Li3La (P4/mmm) by PBE+D3(BJ) -> D(E) averaged from about 0.2 eV below to about 0.2 eV above E_F 1.589 states/eV per atom, average band velocity magnitude at E_F 1.822 10⁵ m/s
SnSeTe (P3m1) by optB88-vdW -> D(E) averaged from about 0.2 eV below to about 0.2 eV above E_F 0.597 states/eV per atom, average band velocity magnitude at E_F 6.352 10⁵ m/s, G_H 9.31 GPa, aggregate Young's modulus Y (VRH) 26.22 GPa, elastic modulus C11 72.00 GPa, elastic modulus C12 32.52 GPa
InBNAs (No. 160) by WC -> D(E) averaged from about 0.2 eV below to about 0.2 eV above E_F 0.031 states/eV per atom
ordered ReS₁.₅Te₀.₅ (No. 156) by DFT (LDA) -> D(E) averaged from about 0.2 eV below to about 0.2 eV above E_F 0.806 states/eV per atom, maximum local spin moment 0.000 μ_B
WNbS₄ (No. 8), under uniaxial strain of +1.6% in the [001] direction by vdW-DF-C09 -> D(E) averaged from about 0.2 eV below to about 0.2 eV above E_F 0.454 states/eV per atom
Al₂Ga (No. 15) by DFT-PBE -> D(E) averaged from about 0.2 eV below to about 0.2 eV above E_F 0.379 states/eV per atom
WC (No. 186), under biaxial strain of +1% in the (0001) plane by TPSS (remark: doubtful) -> D(E) averaged from about 0.2 eV below to about 0.2 eV above E_F 0.415 states/eV per atom
VHfSSe3 (P3m1), +2% uniaxial strain along [11-20] by PBE+D3(BJ) -> D(E) averaged from about 0.2 eV below to about 0.2 eV above E_F 0.313 states/eV per atom, spin polarization near the Fermi level 68.16 %, maximum local spin moment 1.203 μ_B, strain energy per atom 2.574 meV per atom, σ_uniaxial (tensile > 0) 1.932 GPa
Ca2TiRuO6 (P4/mmm), on the lattice of Sr2TiRuO6 by DFT-r2SCAN -> D(E) averaged from about 0.2 eV below to about 0.2 eV above E_F 0.131 states/eV per atom, spin polarization near the Fermi level -93.43 %
NbSiP (No. 129), in the unit cell of NbSiAs by DFT-PBEsol -> D(E) averaged from about 0.2 eV below to about 0.2 eV above E_F 0.257 states/eV per atom, G_H 74.33 GPa, aggregate Young's modulus Y (VRH) 188.4 GPa, elastic modulus C11 268.7 GPa, elastic modulus C12 67.65 GPa, elastic modulus C13 57.92 GPa
PbSTe, sheet by DFT-PBE -> D(E) averaged from about 0.2 eV below to about 0.2 eV above E_F 0.950 states/eV per atom
Ru₃LaSi₂ (No. 191) by WC -> D(E) averaged from about 0.2 eV below to about 0.2 eV above E_F 0.952 states/eV per atom
InAg (No. 6) by DFT-r2SCAN -> D(E) averaged from about 0.2 eV below to about 0.2 eV above E_F 0.289 states/eV per atom
VTi₂HfSi₄ (No. 47) by WC -> D(E) averaged from about 0.2 eV below to about 0.2 eV above E_F 0.606 states/eV per atom
Ge5Sn (I-4m2) by vdW-DF-cx -> D(E) averaged from about 0.2 eV below to about 0.2 eV above E_F 0.047 states/eV per atom
Pd2CuIn (P-6m2), at 4 GPa by r²SCAN+rVV10 -> D(E) averaged from about 0.2 eV below to about 0.2 eV above E_F 0.477 states/eV per atom
GaCuAsCl (No. 160) by RPBE+D3 (remark: doubtful) -> D(E) averaged from about 0.2 eV below to about 0.2 eV above E_F 0.439 states/eV per atom
HfSnS4 (Cmmm), -0.75% uniaxial strain along [100] by rev-vdW-DF2 -> D(E) averaged from about 0.2 eV below to about 0.2 eV above E_F 0.075 states/eV per atom
Hf₅C₄N (No. 166), under biaxial strain of +1.2% in the (0001) plane by DFT-PBEsol -> D(E) averaged from about 0.2 eV below to about 0.2 eV above E_F 0.153 states/eV per atom, strain energy per atom 5.971 meV per atom, half-trace of the in-plane stress tensor (compression negative) 6.581 GPa
SnCdSeTe (No. 123) by DFT-PBE -> D(E) averaged from about 0.2 eV below to about 0.2 eV above E_F 0.229 states/eV per atom, average band velocity magnitude at E_F 6.540 10⁵ m/s
Ta3W4Ag (Pm), +0.5% uniaxial strain along [010] by DFT-PBEsol -> D(E) averaged from about 0.2 eV below to about 0.2 eV above E_F 0.710 states/eV per atom
Ga₂ScYN₄ (No. 123) by DFT-r2SCAN (remark: doubtful) -> D(E) averaged from about 0.2 eV below to about 0.2 eV above E_F 0.041 states/eV per atom
Nb₃Ti₂N₅ (No. 187) by PW91 -> D(E) averaged from about 0.2 eV below to about 0.2 eV above E_F 0.483 states/eV per atom
CoB (No. 194) by LAK -> D(E) averaged from about 0.2 eV below to about 0.2 eV above E_F 0.204 states/eV per atom, average band velocity magnitude at E_F 4.678 10⁵ m/s